Calculated properties

A 2D form of LiC12 [P6/mmm, hexagonal] (1 layer) was studied in r2SCAN (remark: doubtful: it includes the strain energy of another functional's geometry), where its ΔE_f equals -0.11 eV/atom.
Within PBE, the CsCl-type ZrRu (110) surface (18.3 Å film) (remark: doubtful: it includes the strain energy of another functional's geometry) is found to have a surface formation energy of 2.07 J m⁻².
A neutral vacant Se site (Va_Se) (site 2 of 3) in NbMoSe3Te [P3m1, trigonal] (under +0.8% of biaxial strain in the (0001) plane (on the ordered crystal's own axes), 24-atom cell, from the pure elements) was studied in rev-vdW-DF2, where its formation energy equals 2.55 eV.
Within PBE, ordered Pb2Hf0.5Zr0.5SnO6 [Amm2, orthorhombic] is found to have a hole conductivity effective mass (directional harmonic mean) of 0.701 mₑ.
Within r2SCAN, the ordered RuGe0.5Si0.5 (100) surface [P2_1, monoclinic] (14.4 Å film) is found to have a work function φ of 4.59 eV.
the ordered In0.5Ga0.5Sb (11-20) surface [P3m1, trigonal] (8.9 Å film) was studied in PBEsol, where its electron affinity χ equals 3.87 eV.
Within optB88-vdW, ordered PtGe0.5Si0.5 [Pmn2_1, orthorhombic] (remark: doubtful: it includes the strain energy of another functional's geometry) is found to have a ΔE_f of -0.50 eV/atom.
Within PBEsol, a (101) film of Th2Ag (about 9 Å thick) is found to have a work function φ of 3.42 eV.
Within PBEsol, a neutral vacant Au site (Va_Au) (site 4 of 4) in Au3Ag [R-3m, rhombohedral] (32-atom cell) is found to have a mean radial displacement of the defect's first coordination shell (positive outward) of -0.032 Å and a maximum host-atom displacement of 0.068 Å.
A neutral Te-on-S antisite defect (Te_S) in ordered MoS0.5Se0.5Te [P3m1, trigonal] (24-atom cell) was studied in HSE06, where its computed largest E_g near the Fermi energy equals 0.852 eV and its computed energy gap between occupied and unoccupied states equals 0.852 eV.
Within PBE, a 2D form of BP is found to have an average two-dimensional elastic modulus E_2D of 135.5 N/m.
Within PBE, ordered Ge0.5Sn0.25Si0.25O2 [P1, triclinic] is found to have an alloy formation enthalpy from the C2 parent compounds GeSiO4 and GeSnO4 of -4.038 meV/atom.
Within PBE, the (110) surface of MgHgS2 [P4/mmm] (13.6 Å film) is found to have a work function φ of 4.86 eV.
Within MACE-MPA-0 (machine-learned potential), a neutral vacant C site (Va_C) (6-fold site) in Al4C3 [C2/m, monoclinic] (under +1.2% of biaxial strain in the (11-20) plane, 28-atom cell, Al-rich) is found to have a formation energy of 1.18 eV.
Within PBE, Fe3Co5 [Amm2, orthorhombic] (remark: doubtful: it includes the strain energy of another functional's geometry) is found to have a ΔE_f of 0.09 eV/atom.
ordered Sn0.5Ge0.5Se [P2_1/m, monoclinic] was studied in rev-vdW-DF2, where its mean interlayer d-spacing equals 11.42 Å.